{"formula": "tetragonal ordered Hf0.5Ti0.5Se2", "sg": "I4_1/amd, no. 141", "case": "(110) facet, film thickness 9.3 Å", "xc": "PBEsol", "conduction band minimum below the vacuum level [eV]": 5.2}
{"formula": "monoclinic SnGe2STe2", "sg": "Cm, no. 8", "case": "(010) facet, film thickness 8.4 Å", "xc": "WC", "conduction band minimum below the vacuum level [eV]": 3.9}
{"formula": "monoclinic Na6ZnSn2", "sg": "C2/m, no. 12", "case": "(010) facet, film thickness 5.5 Å", "xc": "r2SCAN", "conduction band minimum below the vacuum level [eV]": 2.2}
{"formula": "zincblende GaP", "case": "(110) facet, film thickness 9.7 Å", "xc": "LDA", "conduction band minimum below the vacuum level [eV]": 4.6, "experimental value": "electron affinity 3.45 eV (single crystal, (110) face, cleaved surface, approximate preliminary value, photoemission)"}